Crystal & Space group & Case & Functional & Remark & Result \\
\hline
Mg2TaPt3 & P4/mmm & - & DFT (PBEsol) & - & electronic density of states near the Fermi level (within about 0.4 eV) 0.422 states/eV per atom \\
Pd6ZnIn5 & C2/m & (010) surface, 6.8 Å film & HISS & doubtful: it includes the strain energy of another functional's geometry & specific surface energy 0.96 J/m² \\
PdCu3 & P63/mmc, No. 194 & (10-10) surface, t_film = 9.0 Å & HSE06 hybrid DFT & doubtful: it includes the strain energy of another functional's geometry & specific surface energy 1.39 J/m² \\
ScPt2Si & Cmcm, No. 63 & (110) surface, t_film = 10.3 Å & DFT (PBEsol) & - & electronic density of states near the Fermi level (within about 0.2 eV) 0.391 states/eV per atom \\
NpSb & Fm-3m & (001) surface, 18.4 Å film & PBEsol+D3(BJ)-ATM & doubtful: it includes the strain energy of another functional's geometry & specific surface energy 1.28 J/m² \\
MoCr4Ir & F-43m, No. 216 & - & DFT-LDA & - & electronic density of states near the Fermi level (within about 0.4 eV) 0.987 states/eV per atom \\
Sr4Zn & I4/m, No. 87 & (101) surface, t_film = 7.5 Å & WC & doubtful: it includes the strain energy of another functional's geometry & specific surface energy 0.71 J/m² \\
PtS & Fm-3m, No. 225 & - & WC & - & electronic density of states near the Fermi level (within about 0.4 eV) 0.479 states/eV per atom \\